Computed values

crystal & space group & method & result \\
\hline
RuNaBa$_2$O$_6$ & #225 & PBEsol & DOS within ~0.2 eV of E$_F$ 0.491 states/eV per atom; spin polarization near the Fermi level 18.36 %; largest on-site spin moment 0.135 μ_B \\
WNbS$_3$Te & #156 & WC & DOS within ~0.2 eV of E$_F$ 0.474 states/eV per atom \\
CoRhNiAl3 & P4mm & LDA & DOS within ~0.2 eV of E$_F$ 0.535 states/eV per atom; spin polarization near the Fermi level 4.27 %; largest on-site spin moment 0.228 μ_B \\
Sn$_2$Fe$_2$Ho & #139 & r2SCAN & DOS within ~0.2 eV of E$_F$ 0.887 states/eV per atom; spin polarization near the Fermi level -62.40 %; largest on-site spin moment 3.858 μ_B \\